Calculated properties

DFT-r2SCAN gives an O atom (bonded to 1 In and 2 Ga; 3.34 Å from the defect) at an O vacancy holding two H (charge +2; as one H on metal and a hydroxyl; the missing O was bonded to 3 Ga; nearest metals Ga at 1.8 Å, Ga at 2.3 Å, Ga at 2.7 Å, Ga at 3.0 Å and Ga at 3.0 Å) in In-Ga-O in the amorphous phase (In:Ga at. ratio 1:2) (remark: not checked against measurements; a learned potential made the glass; without the cell's charged background, about 0.2 eV higher per unit of positive charge; with the core hole its sign may differ) an initial-state O 1s binding energy relative to the average for oxygen in the defect-free film of 0.18 eV and a defect-induced initial-state shift in the O 1s binding energy of the same atom of 0.41 eV.

DFT-r2SCAN predicts that an O atom (bonded to 1 In, 1 Ga and 1 Zn; to 1 In, 1 Ga and 2 Zn without the defect; 2.23 Å from the defect) at an O vacancy with one H 3.2 Å away (charge -1; as H on metal; the missing O was bonded to 3 In and 1 Ga; the metals nearest to the vacant site are Zn at 1.4 Å, In at 1.8 Å, In at 2.3 Å, Ga at 3.0 Å and Ga at 3.5 Å) in reduced-density amorphous InGaZnO4 (ρ = 5.53 g cm⁻³) (remark: not checked against measurements; a learned potential made the glass; metals trap two of the electrons, and in HSE06 such forms are almost never as stable as charge +1; includes a lasting rearrangement of the glass; without the cell's charged background, about 0.2 eV higher per unit of positive charge; with the core hole its sign may differ) has an initial-state O 1s binding energy relative to the average for oxygen in the defect-free film of 0.17 eV and a defect-induced initial-state shift in the O 1s binding energy of the same atom of 0.30 eV.

DFT-r2SCAN gives an O atom (bonded to 1 Ga and 2 Zn; to 2 Ga and 2 Zn without the defect; 2.59 Å from the defect) at an O vacancy with one H 3.9 Å away (charge -1; as H on metal; the missing O was bonded to 2 Ga and 2 Zn; the metals nearest to the vacant site are Ga at 1.4 Å, Ga at 1.7 Å, Ga at 2.1 Å, Ga at 3.0 Å and Ga at 3.6 Å) in Ga-Zn-O in the amorphous phase (Ga:Zn at. ratio 5:1) (remark: not checked against measurements; a learned potential made the glass; metals trap two of the electrons; without the cell's charged background, about 0.2 eV higher per unit of positive charge; with the core hole its sign may differ) an initial-state O 1s binding energy relative to the average for oxygen in the defect-free film of -0.97 eV and a defect-induced initial-state shift in the O 1s binding energy of the same atom of -0.44 eV.

DFT-r2SCAN predicts that an O atom (neighbours Ga at 1.83 Å (which has 4 O), In at 2.09 Å (5 O), In at 2.18 Å (6 O); 2.47 Å from the defect) at an O vacancy with one H 2.6 Å away (charge -1; as H on metal; the missing O was bonded to 3 In; the metals nearest to the vacant site are In at 1.7 Å, In at 1.8 Å, In at 2.3 Å, In at 3.1 Å and Ga at 3.4 Å) in amorphous In-Ga-Zn-O (In:Ga:Zn = 2:1:1) (remark: not checked against measurements; a learned potential made the glass; it may ionize in a larger cell; metals trap two of the electrons, and in HSE06 such forms are almost never as stable as charge +1; without the cell's charged background, about 0.2 eV higher per unit of positive charge; with the core hole its sign may differ) has an initial-state O 1s binding energy relative to the average for oxygen in the defect-free film of -0.47 eV and a defect-induced initial-state shift in the O 1s binding energy of the same atom of -0.52 eV.

DFT-r2SCAN gives an O atom (bonded to 2 Ga and 1 Zn; 3.53 Å from the defect) at interstitial H (charge +1; as a hydroxyl; nearest metals Ga at 2.3 Å, Ga at 2.4 Å, Ga at 2.6 Å, Ga at 3.3 Å and Ga at 3.3 Å) in amorphous Ga-Zn oxide (Ga:Zn = 2:1) (remark: not checked against measurements; a learned potential made the glass; without the cell's charged background, about 0.2 eV higher per unit of positive charge; with the core hole its sign may differ) an initial-state O 1s binding energy relative to the average for oxygen in the defect-free film of -0.09 eV and a defect-induced initial-state shift in the O 1s binding energy of the same atom of 0.10 eV.

DFT-r2SCAN gives an O atom (bonded to 1 Ga and 2 Zn; 3.32 Å from the defect) at an O vacancy (charge +2; the missing O was bonded to 1 Ga and 3 Zn; nearest metals Ga at 2.1 Å, Zn at 2.2 Å, Zn at 2.3 Å, Zn at 2.4 Å and Zn at 3.7 Å) in Ga-Zn-O in the amorphous phase (Ga:Zn at. ratio 1:1) (remark: not checked against measurements; a learned potential made the glass; without the cell's charged background, about 0.2 eV higher per unit of positive charge; with the core hole its sign may differ) an initial-state O 1s binding energy relative to the average for oxygen in the defect-free film of -0.36 eV and a defect-induced initial-state shift in the O 1s binding energy of the same atom of 0.34 eV.

DFT-r2SCAN predicts that an O atom (bonded to 3 In; 3.57 Å from the defect) at an O vacancy (charge 0; the missing O was bonded to 4 In; nearest metals In at 1.5 Å, In at 1.9 Å, In at 2.4 Å, In at 2.6 Å and In at 3.7 Å) in amorphous In-Ga-Zn-O (In:Ga:Zn = 10:1:1) (remark: not checked against measurements; a learned potential made the glass; includes a lasting rearrangement of the glass; with the core hole its sign may differ) has an initial-state O 1s binding energy relative to the average for oxygen in the defect-free film of -0.39 eV and a defect-induced initial-state shift in the O 1s binding energy of the same atom of -0.19 eV.

DFT-r2SCAN predicts that an O atom (bonded to 2 In and 2 Zn; 3.24 Å from the defect) at interstitial H (charge +1; as a hydroxyl; nearest metals In at 2.6 Å, In at 2.7 Å, In at 2.7 Å, In at 3.0 Å and In at 3.1 Å) in amorphous In-Ga-Zn-O (In:Ga:Zn = 4:1:1) (remark: not checked against measurements; a learned potential made the glass; without the cell's charged background, about 0.2 eV higher per unit of positive charge; with the core hole its sign may differ) has an initial-state O 1s binding energy relative to the average for oxygen in the defect-free film of 0.36 eV and a defect-induced initial-state shift in the O 1s binding energy of the same atom of 0.40 eV.

DFT-r2SCAN gives an O atom (bonded to 4 Zn; 3.57 Å from the defect) at an O vacancy with one H 4.3 Å away (charge -1; as H on metal; the missing O was bonded to 2 In and 2 Zn; the metals nearest to the vacant site are In at 1.7 Å, Zn at 1.9 Å, Zn at 2.0 Å, Zn at 2.6 Å and Zn at 3.3 Å) in amorphous In-Ga-Zn oxide (In:Ga:Zn = 1:1:2) (remark: not checked against measurements; a learned potential made the glass; it may ionize in a larger cell; metals trap two of the electrons, and in HSE06 such forms are almost never as stable as charge +1; includes a lasting rearrangement of the glass; without the cell's charged background, about 0.2 eV higher per unit of positive charge; with the core hole its sign may differ) an initial-state O 1s binding energy relative to the average for oxygen in the defect-free film of 0.19 eV and a defect-induced initial-state shift in the O 1s binding energy of the same atom of 0.33 eV.

DFT-r2SCAN gives an O atom (bonded to 1 In and 3 Zn; 3.41 Å from the defect) at an O vacancy (charge 0; the missing O was bonded to 1 In, 1 Ga and 1 Zn; nearest metals Ga at 1.6 Å, Zn at 1.8 Å, In at 2.5 Å, Zn at 3.2 Å and Ga at 3.3 Å) in amorphous In-Ga-Zn oxide (In:Ga:Zn = 1:2:1) (remark: not checked against measurements; a learned potential made the glass; with the core hole its sign may differ) an initial-state O 1s binding energy relative to the average for oxygen in the defect-free film of 0.89 eV and a defect-induced initial-state shift in the O 1s binding energy of the same atom of 0.28 eV.

DFT-r2SCAN predicts that an O atom (bonded to 1 In and 3 Zn; 2.85 Å from the defect) at an O vacancy with one H 3.7 Å away (charge -1; as H on metal; the missing O was bonded to 1 Ga and 3 Zn; the metals nearest to the vacant site are Ga at 1.3 Å, Ga at 1.7 Å, Zn at 2.3 Å, Zn at 3.3 Å and Zn at 3.4 Å) in amorphous In-Ga-Zn-O (In:Ga:Zn = 1:3:6) (remark: not checked against measurements; a learned potential made the glass; metals trap two of the electrons, and in HSE06 such forms are almost never as stable as charge +1; without the cell's charged background, about 0.2 eV higher per unit of positive charge; with the core hole its sign may differ) has an initial-state O 1s binding energy relative to the average for oxygen in the defect-free film of -0.47 eV and a defect-induced initial-state shift in the O 1s binding energy of the same atom of 0.11 eV.

DFT-r2SCAN gives an O atom (bonded to 2 In and 1 Ga; 2.71 Å from the defect) at interstitial H (charge -1; as a hydroxyl; nearest metals Zn at 2.4 Å, In at 2.5 Å, Zn at 2.6 Å, Zn at 3.0 Å and In at 3.0 Å) in amorphous In-Ga-Zn-O (In:Ga:Zn = 2:1:2) (remark: not checked against measurements; a learned potential made the glass; it may ionize in a larger cell; metals trap two of the electrons, and in HSE06 such forms are almost never as stable as charge +1; includes a lasting rearrangement of the glass; without the cell's charged background, about 0.2 eV higher per unit of positive charge; with the core hole its sign may differ) an initial-state O 1s binding energy relative to the average for oxygen in the defect-free film of 0.01 eV and a defect-induced initial-state shift in the O 1s binding energy of the same atom of 0.03 eV.

DFT-r2SCAN gives an O atom (bonded to 1 In and 2 Ga; 3.11 Å from the defect) at interstitial H (charge -1; as H on metal; nearest metals Ga at 1.6 Å, In at 2.3 Å, In at 2.9 Å, In at 3.5 Å and In at 3.6 Å) in In-Ga-O in the amorphous phase (In:Ga at. ratio 2:1) (remark: not checked against measurements; a learned potential made the glass; usually not the lowest form at this charge; includes a lasting rearrangement of the glass; without the cell's charged background, about 0.2 eV higher per unit of positive charge; with the core hole its sign may differ) an initial-state O 1s binding energy relative to the average for oxygen in the defect-free film of -0.03 eV and a defect-induced initial-state shift in the O 1s binding energy of the same atom of 0.23 eV.

DFT-r2SCAN predicts that an O atom (bonded to 2 In and 2 Zn; 3.12 Å from the defect) at an O vacancy (charge 0; the missing O was bonded to 2 In and 2 Zn; nearest metals In at 1.7 Å, In at 2.0 Å, Zn at 2.1 Å, Zn at 2.5 Å and In at 3.6 Å) in In-Zn-O in the amorphous phase (In:Zn at. ratio 1:1) (remark: not checked against measurements; a learned potential made the glass; with the core hole its sign may differ) has an initial-state O 1s binding energy relative to the average for oxygen in the defect-free film of 0.48 eV and a defect-induced initial-state shift in the O 1s binding energy of the same atom of 0.26 eV.

DFT-r2SCAN predicts that an O atom (bonded to 4 Zn; 3.07 Å from the defect) at an O vacancy holding one H (charge +1; as H on metal; the missing O was bonded to 1 In and 3 Zn; nearest metals In at 2.0 Å, Zn at 2.1 Å, Zn at 2.3 Å, Zn at 3.1 Å and Zn at 3.2 Å) in In-Zn-O in the amorphous phase (In:Zn at. ratio 1:5) (remark: not checked against measurements; a learned potential made the glass; without the cell's charged background, about 0.2 eV higher per unit of positive charge; with the core hole its sign may differ) has an initial-state O 1s binding energy relative to the average for oxygen in the defect-free film of 0.44 eV and a defect-induced initial-state shift in the O 1s binding energy of the same atom of -0.14 eV.

DFT-r2SCAN predicts that an O atom (bonded to 1 Ga and 3 Zn; 2.64 Å from the defect) at an O vacancy with one H 2.3 Å away (charge -1; as H on metal; the missing O was bonded to 2 Ga and 1 Zn; the metals nearest to the vacant site are Ga at 1.6 Å, Ga at 1.8 Å, Zn at 2.5 Å, Zn at 2.9 Å and Zn at 3.3 Å) in Ga-Zn-O in the amorphous phase (Ga:Zn at. ratio 1:5) (remark: not checked against measurements; a learned potential made the glass; metals trap two of the electrons, and in HSE06 such forms are almost never as stable as charge +1; without the cell's charged background, about 0.2 eV higher per unit of positive charge; with the core hole its sign may differ) has an initial-state O 1s binding energy relative to the average for oxygen in the defect-free film of 0.24 eV and a defect-induced initial-state shift in the O 1s binding energy of the same atom of -0.32 eV.

DFT-r2SCAN gives an O atom (bonded to 2 In and 1 Ga; 2.85 Å from the defect) at an O vacancy (charge +2; the missing O was bonded to 2 In, 1 Ga and 1 Zn; nearest metals In at 2.3 Å, Zn at 2.3 Å, In at 2.9 Å, Ga at 2.9 Å and Ga at 3.4 Å) in amorphous In-Ga-Zn-O (In:Ga:Zn = 2:3:1) (remark: not checked against measurements; a learned potential made the glass; without the cell's charged background, about 0.2 eV higher per unit of positive charge; with the core hole its sign may differ) an initial-state O 1s binding energy relative to the average for oxygen in the defect-free film of -0.06 eV and a defect-induced initial-state shift in the O 1s binding energy of the same atom of 0.08 eV.

DFT-r2SCAN gives an O atom (bonded to 4 In; 2.53 Å from the defect) at an O vacancy (charge +2; the missing O was bonded to 4 In; nearest metals In at 2.4 Å, In at 2.4 Å, In at 2.6 Å, In at 2.7 Å and Ga at 3.3 Å) in amorphous In-Ga-Zn-O (In:Ga:Zn = 3:2:1) (remark: not checked against measurements; a learned potential made the glass; includes a lasting rearrangement of the glass; without the cell's charged background, about 0.2 eV higher per unit of positive charge; with the core hole its sign may differ) an initial-state O 1s binding energy relative to the average for oxygen in the defect-free film of -0.11 eV and a defect-induced initial-state shift in the O 1s binding energy of the same atom of 0.13 eV.

DFT-r2SCAN predicts that an O atom (bonded to 4 In; to 3 In without the defect; 3.03 Å from the defect) at an O vacancy (charge +2; the missing O was bonded to 3 In; nearest metals In at 1.9 Å, In at 2.0 Å, In at 2.2 Å, In at 3.7 Å and In at 3.9 Å) in In-Zn-O in the amorphous phase (In:Zn at. ratio 5:1) (remark: not checked against measurements; a learned potential made the glass; without the cell's charged background, about 0.2 eV higher per unit of positive charge; with the core hole its sign may differ) has an initial-state O 1s binding energy relative to the average for oxygen in the defect-free film of 0.56 eV and a defect-induced initial-state shift in the O 1s binding energy of the same atom of 0.57 eV.

DFT-r2SCAN gives an O atom (bonded to 4 Zn; 2.77 Å from the defect) at interstitial H (charge -1; as H on metal; nearest metals Zn at 1.6 Å, Zn at 1.9 Å, In at 2.2 Å, Zn at 3.0 Å and Zn at 3.1 Å) in amorphous In-Zn oxide (In:Zn = 1:3) (remark: not checked against measurements; a learned potential made the glass; usually not the lowest form at this charge; without the cell's charged background, about 0.2 eV higher per unit of positive charge; with the core hole its sign may differ) an initial-state O 1s binding energy relative to the average for oxygen in the defect-free film of -0.26 eV and a defect-induced initial-state shift in the O 1s binding energy of the same atom of -0.04 eV.

DFT-r2SCAN gives an O atom (bonded to 4 In; 3.10 Å from the defect) at an O vacancy holding one H (charge +1; as H on metal; the missing O was bonded to 4 In; nearest metals In at 1.9 Å, In at 2.1 Å, In at 2.4 Å, In at 2.6 Å and In at 3.3 Å) in amorphous In-Zn oxide (In:Zn = 2:1) (remark: not checked against measurements; a learned potential made the glass; without the cell's charged background, about 0.2 eV higher per unit of positive charge; with the core hole its sign may differ) an initial-state O 1s binding energy relative to the average for oxygen in the defect-free film of -0.06 eV and a defect-induced initial-state shift in the O 1s binding energy of the same atom of 0.02 eV.

DFT-r2SCAN gives an O atom (bonded to 1 In and 3 Zn; 3.17 Å from the defect) at an O vacancy with one H 3.8 Å away (charge -1; as H on metal; the missing O was bonded to 1 In, 1 Ga and 2 Zn; the metals nearest to the vacant site are Zn at 1.6 Å, In at 1.6 Å, Zn at 2.1 Å, Zn at 2.4 Å and Ga at 2.9 Å) in amorphous In-Ga-Zn-O (In:Ga:Zn = 1:1:4) (remark: not checked against measurements; a learned potential made the glass; it may ionize in a larger cell; metals trap two of the electrons, and in HSE06 such forms are almost never as stable as charge +1; without the cell's charged background, about 0.2 eV higher per unit of positive charge; with the core hole its sign may differ) an initial-state O 1s binding energy relative to the average for oxygen in the defect-free film of -0.03 eV and a defect-induced initial-state shift in the O 1s binding energy of the same atom of 0.13 eV.

DFT-r2SCAN predicts that an O atom (bonded to 1 In and 3 Zn; 3.62 Å from the defect) at an O vacancy holding one H (charge -1; as H on metal; the missing O was bonded to 4 Zn; nearest metals Zn at 1.6 Å, Zn at 1.6 Å, Zn at 1.8 Å, Zn at 2.1 Å and Zn at 3.3 Å) in In-Zn-O in the amorphous phase (In:Zn at. ratio 1:2) (remark: not checked against measurements; a learned potential made the glass; it may ionize in a larger cell; metals trap two of the electrons, and in HSE06 such forms are almost never as stable as charge +1; without the cell's charged background, about 0.2 eV higher per unit of positive charge; with the core hole its sign may differ) has an initial-state O 1s binding energy relative to the average for oxygen in the defect-free film of -0.20 eV and a defect-induced initial-state shift in the O 1s binding energy of the same atom of -0.09 eV.

DFT-r2SCAN gives an O atom (bonded to 4 In; 3.28 Å from the defect) at interstitial H (charge +1; as a hydroxyl; nearest metals In at 2.4 Å, In at 2.4 Å, In at 2.5 Å, In at 2.7 Å and In at 3.5 Å) in amorphous form of In2O3 (remark: not checked against measurements; a learned potential made the glass; the structure isn't a minimum in HSE06; without the cell's charged background, about 0.2 eV higher per unit of positive charge; with the core hole its sign may differ) an initial-state O 1s binding energy relative to the average for oxygen in the defect-free film of -0.11 eV and a defect-induced initial-state shift in the O 1s binding energy of the same atom of 0.05 eV.